[DD-PBE0 on HSE06 geometries] MgO, defect pair of lithium at the magnesium position and lithium at the magnesium position (Li_{Mg}–Li_{Mg}), charge -1, spin 1/2, about C2v symmetry, nucleus: Mg with 6 O at 2.04 to 2.13 Å, 2.1 Å from the atom with the most spin, mean of 2 alike (remark: HSE06, which gave the structure, may spread the hole too far; the isotropic part lacks core polarization): isotropic ²⁵Mg hyperfine coupling a = 3.73 MHz, axial ²⁵Mg hyperfine coupling b (A∥ = a + 2b) = -0.67 MHz